First-principles data

ordered Hf₀.₅Zr₀.₅Cl₄ in P2 by rev-vdW-DF2 (remark: doubtful) => hole conductivity effective mass (directional harmonic mean) 1.918 m_e
ordered In₀.₅Ga₀.₅Se in Cm, 2D sheet, 2-layer by PBE+D3(BJ) => hole conductivity effective mass (directional harmonic mean) 1.700 m_e
NaBiZr₂O₆ in C2/m by PBEsol+U => hole conductivity effective mass (directional harmonic mean) 1.792 m_e
Zn₅SSe₃Te in Imm2 by GGA-PBE (remark: doubtful) => hole conductivity effective mass (directional harmonic mean) 0.289 m_e
Cd₄Mg₃HgS₄Se₄ in P3m1 by GGA-PBEsol => hole conductivity effective mass (directional harmonic mean) 0.355 m_e, mixing enthalpy with respect to P3m1 CdMgSSe and P3m1 CdHgSSe 1.167 meV/atom
Ti₂GeO₆ in C222 by r2SCAN meta-GGA => hole conductivity effective mass (directional harmonic mean) 2.333 m_e
VSnO₄ in I4₁md by r2SCAN meta-GGA => hole conductivity effective mass (directional harmonic mean) 3.096 m_e, maximum local spin moment 1.030 μB
AgCu3O2 in R-3m by GGA-PBE => hole conductivity effective mass (directional harmonic mean) 0.553 m_e